Computed values

MACE-MPA-0 (machine-learned potential) run on Pd₂Sn₃ (#164) finished: second-order elastic constant C44 = 18.65 GPa, ν_VRH = 0.414, polycrystalline longitudinal elastic wave velocity vl = 3.257 km s⁻¹, aggregate shear-wave velocity VS = 1.246 km s⁻¹, elastic-constant Debye temperature TD = 150.3 K
PET-MAD-S 1.6 (machine-learned potential) run on Fr₂PtF₅ (#123) finished: second-order elastic constant C44 = 13.57 GPa, ν_VRH = 0.275, polycrystalline longitudinal elastic wave velocity vl = 2.740 km s⁻¹, aggregate shear-wave velocity VS = 1.526 km s⁻¹, elastic-constant Debye temperature TD = 179.2 K
PET-OMat-S (machine-learned potential) run on copper(I) tetrathiophosphate (#121) finished: second-order elastic constant C44 = 53.91 GPa, ν_VRH = 0.307, polycrystalline longitudinal elastic wave velocity vl = 5.609 km s⁻¹, aggregate shear-wave velocity VS = 2.962 km s⁻¹, elastic-constant Debye temperature TD = 379.9 K
GGA-PBEsol run on Cs₂RuF₆ (#164) finished: second-order elastic constant C44 = 8.39 GPa, highest spin moment of any atom = 1.258 μ_B, ν_VRH = 0.314, polycrystalline longitudinal elastic wave velocity vl = 2.669 km s⁻¹, aggregate shear-wave velocity VS = 1.391 km s⁻¹, elastic-constant Debye temperature TD = 175.4 K